[PET-MAD-S 1.6 (machine-learned potential)] Ra₂LaBiO₆ (C2/m) (remark: without LO-TO splitting): top zone-centre optical mode = 588 cm^-1
[HSE06+D3(BJ)] Ga₃Al₃TeSe₂S₃ (P31m), biaxial ε∥ = +2%, (0001) plane: V/N = 23.8 Å3/atom
[DFT (LDA)] Ga₃Al₂NSb₄ (R3m) (remark: doubtful: it includes the strain energy of another functional's geometry): formation enthalpy = 0.07 eV per atom
[PET-OMat-S (machine-learned potential)] Zr₄LiAg (P4/mmm): V/N = 21.4 Å3/atom
[DFT-PBEsol] Cd₄MnSe₂Te₃ (Imm2) (remark: not the ground state): formation enthalpy = -0.35 eV per atom
[SOGGA] Nb2W2CN3 (Pmm2): V/N = 10.4 Å3/atom
[BEEF-vdW] AlGa₃N₃As (Cm): formation enthalpy = -0.29 eV per atom
[DFT-HSE06] ordered In₀.₇₅Al₀.₂₅Sb₀.₅As₀.₅ (C2), at p = 1 GPa: calculated Eg^dir = 0.882 eV
[HSE12] KNa₂P (Fm3̄m): calculated energy gap = 2.00 eV
[DFT-PBEsol] ordered Y₂Se₂.₅S₀.₅ (P1̄): length of lattice vector a = 6.883 Å, b = 6.888 Å, c-axis lattice parameter = 6.918 Å, density = 4.796 g/cm^3, ⟨dNN⟩ = 2.772 Å
[PET-OMat-S (machine-learned potential)] NiRhPt4Al6 (I4/mmm) (remark: without LO-TO splitting): top zone-centre optical mode = 337 cm^-1
[DFT-HSE06] Li₆SbO₅I (F4̄3m): calculated energy gap = 3.80 eV
[DFT-r2SCAN] Ba₂N₂F (C2/c), biaxial ε∥ = +1%, (001) plane: lowest optical phonon frequency at Γ (imaginary shown as negative) = 63.92 cm^-1
[DFT-HSE06] ZrSi₂C₃ (Imm2), -3% [010] uniaxial strain: first-shell C bond distance (max.) = 2.138 Å, average lateral strain = 1.074 %
[DFT-HSE06] WAlO4 (C2/m), +2% biaxial strain in the (001) plane, other dimensions held (remark: without LO-TO splitting): top zone-centre optical mode = 864 cm^-1
[B1WC] half-Heusler TiPtGe: calculated Eg^dir = 2.706 eV
[DD-RSH-CAM] Ca3Sc2O6 (I4/mmm): calculated Eg^dir = 5.996 eV
[DFT-PBEsol] AuCu₆Ge (P6̄m2): calculated energy gap = 0.00 eV
[PET-OMAD-S+D3(BJ) (machine-learned potential)] CuInSe2 (P-4m2), +1.5% biaxial strain in the (001) plane: mean κ_lat (T = 300 K) = 6.323 W/m·K, basal-plane (⊥ c) lattice thermal conductivity at room temperature = 6.888 W/m·K, lattice contribution to the c-axis thermal conductivity at room temperature = 5.194 W/m·K, direction-averaged lattice contribution to the thermal conductivity at room temperature with every element isotopically pure = 6.388 W/m·K; vs expt.: unstrained CuInSe2 (I-42d): thermal conductivity 0.086 W/(cm K) (273 K); unstrained CuInSe2 (chalcopyrite, I-42d): thermal conductivity 3.7 W/(m K) (300 K), thermal conductivity 0.086 W/(cm K)
[DFT-r2SCAN] LiInS₂ (P3m1): calculated energy gap = 2.69 eV; vs expt.: LiInS2 (Pna21): band gap 3.57 eV (298 K)
[DFT (LDA)] Ti₃SbGa₂N₂ (P3m1): DOS near EF (about ±0.2 eV) = 0.538 states/eV per atom
[SevenNet-l3i5 (machine-learned potential)] CaLa₂GeO (P4/mmm): V/N = 24.0 Å3/atom
[DFT-r2SCAN] Sc₂HfCu (P4/mmm): V/N = 20.1 Å3/atom
[PET-OMat-S (machine-learned potential)] Heusler CrFe₂Ga (Fm3̄m) (remark: without LO-TO splitting): top zone-centre optical mode = 272 cm^-1
[DFT-HSE06] AgYS₂ (I4₁/amd): calculated Eg^dir = 3.475 eV, hole effective mass (harmonic mean over directions) = 0.462 m_0
[DFT-r2SCAN] CsLiZnF₆ (P312): DOS near EF (about ±0.2 eV) = 1.114 states/eV per atom
[DFT (LDA)] Sc3Pd2Ag (P4/mmm): formation enthalpy = -0.71 eV per atom
[vdW-DF3-opt1] ordered In₀.₂₅Ga₀.₇₅Te₀.₅S₀.₅ (P3m1): C44 = 10.89 GPa, VRH Poisson's ratio = 0.255
[DFT-r2SCAN] MnIr₃ (P4/mmm), biaxial ε∥ = +1.5%, (110) plane (remark: not the ground state): V/N = 14.2 Å3/atom
[DFT-HSE06] MnGe₄S₂Se₃ (R3m) (remark: not the ground state): hole effective mass (harmonic mean over directions) = 0.520 m_0, highest spin moment of any atom = 4.535 μB
[GAM] Sc₂AlN₃ (I4/mmm), at p = 3 GPa (remark: without LO-TO splitting): top zone-centre optical mode = 695 cm^-1
[r²SCAN+D3(BJ)] La2Al3Si (Pmm2): V/N = 24.0 Å3/atom